LaCo2As3 in Pbcm / r2SCAN+rVV10 / theoretical density: 7.79 g/cm^3 / formation energy ΔE$_{cp}$ relative to the most competing phases: 109 meV atom⁻¹ / atomisation energy per atom: 4.55 eV atom⁻¹ / Fermi-level density of states: 0.48 per eV per atom
Fe$_{2}$SrTeO$_{6}$ in Cmc2$_{1}$ / DFT (r2SCAN) / net spin moment: 0.00 μ_B/atom
Cu4TaO4 in P2 / DFT (r2SCAN) / V/N: 12.8 A^3/atom
In$_{4}$YN$_{5}$ in R$\bar{3}$m / DFT (r2SCAN) / net spin moment: 0.00 μ_B/atom
BeHg$_{3}$Se$_{4}$ in I$\bar{4}$2m, (001)-oriented surface / r2SCAN+rVV10 / E$_{vac}$ − E$_{VBM}$: 5.53 eV
Cu$_{2}$P in Fm$\bar{3}$m / r2SCAN+rVV10 / E$_{form}$: -0.12 eV atom⁻¹
HfTiMnNiSi2 in P21/m / optB88-vdW / V/N: 14.2 A^3/atom
WMn$_{2}$O$_{5}$ in C2/m / r2SCAN+U / calculated minimum direct band gap: 1.95 eV